crystal	space group	case	theory	remark	result
Ba2NCl	R-3m, No. 166	-	PBEsol	-	calculated band gap 0.90 eV
TiZrHf2N2	Amm2, No. 38	-	PBEsol	-	energy of formation -1.36 eV/atom
Bi4PbSnZnBe	I-4, No. 82	-	PET-OMat-S (machine-learned potential)	-	lowest optical phonon at the zone centre (negative if imaginary) 31.65 cm⁻¹
GaHg2CuTe2SeS	P1, No. 1	-	HSE06	-	mean electron mass 0.06 m_e
CMo2	P-3m1, No. 164	(10-10) biaxial strain, ε = +0.75%	r²SCAN	-	lowest optical phonon at the zone centre (negative if imaginary) 185.5 cm⁻¹
Ga2ZnInBa	F222, No. 22	-	HSE06	-	volume 24.0 Å³/atom
Pb4SSe2Te	P2/m, No. 10	-	SevenNet-0 (machine-learned potential)	-	volume 30.7 Å³/atom
Ni3N	P6322	-	PBEsol	-	lowest optical phonon at the zone centre (negative if imaginary) 150.2 cm⁻¹
Hf3MgC	Pm-3m, No. 221	-	PBEsol	-	lowest optical phonon at the zone centre (negative if imaginary) 129.2 cm⁻¹; electron-phonon coupling constant λ 0.323; electrons' mean free path at 300 K 5.780 nm
Si3Ni2	I4/mmm, No. 139	-	PBEsol	without LO-TO splitting	top optical phonon 471 cm-1
Zn4HgS2Te3	R3m, No. 160	-	MACE-MPA-0 (machine-learned potential)	-	volume 27.1 Å³/atom
AlScBi2O6	R3, No. 146	-	WC	-	energy of formation -2.28 eV/atom
In5N4Sb	R3m	-	LAK	-	calculated band gap 0.00 eV
GaK3P2O8	C2/m, No. 12	-	r²SCAN	-	density 3.413 g/cm³; mean distance to the nearest neighbour 1.820 Å; lattice constant a 8.975 Å; lattice constant b 5.269 Å; lattice constant c 7.758 Å; β of the conventional cell 90.56 °
Rh3Cd	P63/mmc	-	HSE06	-	calculated band gap 0.00 eV
BaP2B2O7	R-3m	-	r²SCAN	-	lowest optical phonon at the zone centre (negative if imaginary) 88.13 cm⁻¹; mean lattice thermal conductivity at 300 K 7.517 W/(m K); lattice thermal conductivity across the c axis at 300 K 10.13 W/(m K); lattice thermal conductivity along the c axis at 300 K 2.300 W/(m K); mean lattice thermal conductivity at 300 K with a single isotope of each element 7.540 W/(m K)
Al2FeMn	P4/mmm, No. 123	-	HSE06	doubtful: it relaxed to a cell whose proportions differ from the given one's by over 8%	volume 14.4 Å³/atom
Mo2CaO5	P21/m, No. 11	(100) biaxial strain, ε = +1.5%	PET-MAD-S 1.6 (machine-learned potential)	-	energy relative to the unstrained cell 4.009 meV/atom; mean in-plane stress, positive in tension 3.236 GPa
Sn4Hg2Se5Te	P3m1, No. 156	-	PBEsol	-	density of states within about 0.4 eV of the Fermi level 0.361 states/eV per atom
AgNa2AsO4	I-4, No. 82	-	r²SCAN	-	volume 13.9 Å³/atom
Ta2V	P-3m1, No. 164	-	HSE06	-	calculated band gap 0.00 eV
AuK5O2Te	P4/mmm, No. 123	-	PET-OMAD-S (machine-learned potential)	-	bulk modulus 23 GPa
LaRh2PtB	P4/mmm	-	SCAN	-	density of states within about 0.2 eV of the Fermi level 0.187 states/eV per atom
Rb4HCl2Br	P2/m, No. 10	-	GW (G0W0 from HSE06)	-	calculated smallest direct gap 6.530 eV
NaNbO2	P63/mmc	-	HSE06	-	calculated band gap 2.29 eV
Ga3TeSe2	Cm, No. 8	(001) biaxial strain, ε = +1%	rVV10	-	volume 28.2 Å³/atom
Ba2Cu3AgO4	C2/m	+2% uniaxial strain along [010]	PBEsol	-	lowest optical phonon at the zone centre (negative if imaginary) 30.37 cm⁻¹; mean electronic relative permittivity 6.229; long-wavelength refractive index (mean over directions) 2.496
Ga2Na2TeSe3	C2, No. 5	-	r2SCAN+D3(BJ)	-	hole mass (harmonic mean over directions) 0.515 m_e
AuYTe2	R-3m, No. 166	-	PBEsol	-	bulk modulus 38 GPa
PdCd	Pmma	-	HSE06	doubtful: it includes the strain energy of another functional's geometry	energy of formation -0.57 eV/atom
BiSn6Au3Sb2	C2/m, No. 12	+1.5% uniaxial deformation along [001]	PBEsol	without LO-TO splitting	top optical phonon 129 cm-1
Ta2TiN	P4/nmm, No. 129	with the lattice vectors of TiV2N	LDA	-	density of states within about 0.2 eV of the Fermi level 0.523 states/eV per atom